formula  symmetry  functional  result  experiment
monoclinic Cl2 Cs1 O6 Rb1  C2/c, No. 15  r2SCAN shifted to the HSE06 gap  static index of refraction (electronic only) 1.55; ion-clamped dielectric constant 2.40; n(589 nm) 1.56; birefringence Δn at long wavelengths 0.142; 589 nm birefringence 0.149; Abbe coefficient 58  -
β-magnesium chloride  P$\bar{3}$m1, No. 164  r2SCAN+rVV10 shifted to the HSE06 gap  static index of refraction (electronic only) 1.71; ion-clamped dielectric constant 2.93; n(589 nm) 1.73; birefringence Δn at long wavelengths 0.024; 589 nm birefringence 0.025; Abbe coefficient 53  MgCl2 (chloromagnesite): refractive index = 1.675 (at 589 nm, single tabulated index)
trigonal Ag1 La1 P2 Se6  P$\bar{3}$1c, No. 163  r2SCAN+rVV10 shifted to the HSE06 gap  static index of refraction (electronic only) 2.60; ion-clamped dielectric constant 6.78; n(589 nm) 2.85; birefringence Δn at long wavelengths 0.278; 589 nm birefringence 0.356; direct absorption onset at α = 1 μm⁻¹ 2.50 eV  -
orthorhombic PbBrCl (lead bromochloride)  Pnma, No. 62  r2SCAN+rVV10 shifted to the HSE06 gap  static index of refraction (electronic only) 2.31; ion-clamped dielectric constant 5.36; n(589 nm) 2.42; birefringence Δn at long wavelengths 0.037; 589 nm birefringence 0.043; Abbe coefficient 17  -
Li2Sc2NiPdPb2  P-4m2  r2SCAN shifted to the HSE06 gap with spin–orbit coupling  static index of refraction (electronic only) 4.74; ion-clamped dielectric constant 22.5; n(589 nm) 4.58; birefringence Δn at long wavelengths 0.029; 589 nm birefringence 0.258; direct absorption onset at α = 1 μm⁻¹ 0.81 eV  -
RbIn2AcBr6  R3  r2SCAN+rVV10 shifted to the HSE06 gap  static index of refraction (electronic only) 1.95; ion-clamped dielectric constant 3.79; n(589 nm) 2.03; birefringence Δn at long wavelengths 0.023; 589 nm birefringence 0.025; Abbe coefficient 16  -
rhombohedral potassium manganese tin bromide K$_2$MnSnBr$_6$  R$\bar{3}$, No. 148  r2SCAN+U+rVV10 shifted to the HSE06 gap  static index of refraction (electronic only) 1.99; ion-clamped dielectric constant 3.98; n(589 nm) 2.10; birefringence Δn at long wavelengths 0.043; 589 nm birefringence 0.047; Abbe coefficient 12  -
tetragonal iron indium oxide FeIn$_2$O$_4$  I4$_1$/amd, No. 141  r2SCAN+U shifted to the HSE06 gap  static index of refraction (electronic only) 2.00; ion-clamped dielectric constant 3.98; n(589 nm) 2.07; birefringence Δn at long wavelengths 0.011; 589 nm birefringence 0.014; direct absorption onset at α = 1 μm⁻¹ 2.63 eV  -
orthorhombic CaAl$_2$S$_4$ (calcium thioaluminate)  Pnma, No. 62  r2SCAN shifted to the HSE06 gap  static index of refraction (electronic only) 2.18; ion-clamped dielectric constant 4.75; n(589 nm) 2.25; birefringence Δn at long wavelengths 0.053; 589 nm birefringence 0.061; Abbe coefficient 23  -
cubic C$_3$H$_3$LiMnO$_6$  P2$_1$3, No. 198  r2SCAN+U+rVV10 shifted to the HSE06 gap  static index of refraction (electronic only) 1.55; ion-clamped dielectric constant 2.39; n(589 nm) 1.56; Abbe coefficient 48; direct absorption onset at α = 1 μm⁻¹ 4.94 eV; calculated onset–gap separation (E$_{onset}$ − E$_{gap}$) 0.05 eV  -
KCoFe2Br8  P1  r2SCAN+U+rVV10 shifted to the HSE06 gap  static index of refraction (electronic only) 1.98; ion-clamped dielectric constant 3.90; n(589 nm) 2.11; birefringence Δn at long wavelengths 0.036; 589 nm birefringence 0.053; direct absorption onset at α = 1 μm⁻¹ 1.66 eV  -
triclinic N2 O1 Ta1 Y1  P1, No. 1  r2SCAN shifted to the HSE06 gap  static index of refraction (electronic only) 2.68; ion-clamped dielectric constant 7.19; n(589 nm) 2.86; birefringence Δn at long wavelengths 0.161; 589 nm birefringence 0.214; Abbe coefficient 11  -
C6H7CdI2NO  P-1  r2SCAN+rVV10 shifted to the HSE06 gap  static index of refraction (electronic only) 1.86; ion-clamped dielectric constant 3.47; n(589 nm) 1.93; birefringence Δn at long wavelengths 0.276; 589 nm birefringence 0.324; Abbe coefficient 19  -
monoclinic thallium mercury indium fluoride TlHgInF$_2$  P2$_1$/m, No. 11  r2SCAN+rVV10 shifted to the HSE06 gap  static index of refraction (electronic only) 3.06; ion-clamped dielectric constant 9.38; n(589 nm) 3.72; birefringence Δn at long wavelengths 0.858; 589 nm birefringence 1.270; direct absorption onset at α = 1 μm⁻¹ 0.86 eV  -
trigonal potassium cerium uranium oxide K$_3$CeU$_2$O$_9$  P3m1, No. 156  r2SCAN+U shifted to the HSE06 gap  static index of refraction (electronic only) 2.03; ion-clamped dielectric constant 4.11; n(589 nm) 2.09; birefringence Δn at long wavelengths 0.001; 589 nm birefringence 0.001; Abbe coefficient 21  -
monoclinic indium gallium fluoride In$_2$GaF$_5$  C2/c, No. 15  r2SCAN+rVV10 shifted to the HSE06 gap  static index of refraction (electronic only) 1.98; ion-clamped dielectric constant 3.93; n(589 nm) 2.12; birefringence Δn at long wavelengths 0.202; 589 nm birefringence 0.308; Abbe coefficient 8.8  -
orthorhombic CuH$_3$IO$_6$·H$_2$O  P2$_1$2$_1$2$_1$, No. 19  r2SCAN+rVV10 shifted to the HSE06 gap  static index of refraction (electronic only) 1.76; ion-clamped dielectric constant 3.09; n(589 nm) 1.79; birefringence Δn at long wavelengths 0.132; 589 nm birefringence 0.145; Abbe coefficient 34  -
monoclinic Ca1 Cr1 La1 O6 Ti1  Pc, No. 7  r2SCAN+U shifted to the HSE06 gap  static index of refraction (electronic only) 2.19; ion-clamped dielectric constant 4.80; n(589 nm) 2.26; birefringence Δn at long wavelengths 0.009; 589 nm birefringence 0.009; Abbe coefficient 25  -
monoclinic C$_{12}$H$_{12}$CoO$_6$  P2$_1$/c, No. 14  r2SCAN+rVV10 shifted to the HSE06 gap  static index of refraction (electronic only) 1.85; ion-clamped dielectric constant 3.42; n(589 nm) 1.95; birefringence Δn at long wavelengths 0.587; 589 nm birefringence 0.755; Abbe coefficient 8.6  -
monoclinic C$_{12}$H$_8$FeN$_{10}$  C2/m, No. 12  r2SCAN+rVV10 shifted to the HSE06 gap  static index of refraction (electronic only) 1.85; ion-clamped dielectric constant 3.43; n(589 nm) 1.93; birefringence Δn at long wavelengths 0.123; 589 nm birefringence 0.231; Abbe coefficient 10  -
orthorhombic chromium vanadium oxide CrVO$_5$  Pnma, No. 62  r2SCAN+U shifted to the HSE06 gap  static index of refraction (electronic only) 2.37; ion-clamped dielectric constant 5.61; n(589 nm) 2.65; birefringence Δn at long wavelengths 0.073; 589 nm birefringence 0.183; direct absorption onset at α = 1 μm⁻¹ 2.37 eV  -
orthorhombic calcium bismuth gallium oxide CaBiGaO$_4$  Cmcm, No. 63  r2SCAN shifted to the HSE06 gap with spin–orbit coupling  static index of refraction (electronic only) 2.15; ion-clamped dielectric constant 4.62; n(589 nm) 2.28; birefringence Δn at long wavelengths 0.163; 589 nm birefringence 0.210; direct absorption onset at α = 1 μm⁻¹ 2.88 eV  -
orthorhombic La2 S2 Te1  Immm, No. 71  r2SCAN+rVV10 shifted to the HSE06 gap  static index of refraction (electronic only) 2.36; ion-clamped dielectric constant 5.59; n(589 nm) 2.55; birefringence Δn at long wavelengths 0.213; 589 nm birefringence 0.308; Abbe coefficient 8.5  -
rhombohedral Bi$_3$CmO$_6$  R3, No. 146  r2SCAN shifted to the HSE06 gap  static index of refraction (electronic only) 2.38; ion-clamped dielectric constant 5.66; n(589 nm) 2.49; birefringence Δn at long wavelengths 0.028; 589 nm birefringence 0.042; Abbe coefficient 16  -